Computed values

Task: estimate the rev-vdW-DF2 result for CH2CCCCH2 on the Sc/Si-terminated ScSi(010) surface (c < a < b setting).
Answer: minimum adsorbate–surface C–Sc distance 2.29 Å, minimum adsorbate–surface C–Si distance 1.92 Å, longest C–H bond in the adsorbed species 1.10 Å and length of the longest C-C bond within the adsorbed species 1.44 Å